Within DFT-PBEsol, Na2Be5Zn3P6 [Cm] is found to have an average distance from Be to its 3 nearest neighbors of 2.269 Å and an average distance from Zn to its 3 nearest neighbors of 2.290 Å.